DFT results

A surface O atom (bonded to Si, and to Hf of the adsorbate; level with the adsorbate-free surface's top heavy atom) beside the adsorbed product of the step O-H* + HfCl4 → O-HfCl3* + HCl on β-Si3N4(0001) termination carrying 6.0 OH + 6.0 NH per nm² (θ = 0.67 nm⁻²) was studied in r2SCAN+rVV10 (remark: the surface is metastable, as it has a lower form; the product may have lower forms), where its interatomic distance between bonded O and Si atoms equals 1.64 Å and its r(O_surf–Hf_ads) equals 1.89 Å.